Calculated properties

At the r2SCAN level, Ta8Rh in I4/mmm, tetragonal shows a mean Bader charge (Ta) of 0.18 e and a mean Bader charge (Rh) of -1.40 e. According to r2SCAN, LaAg4Ga8 in I4/mmm, tetragonal has a width of hyperbolic range of 0.00 eV and a mean interband ε2 from 800 to 2500 nm of 69.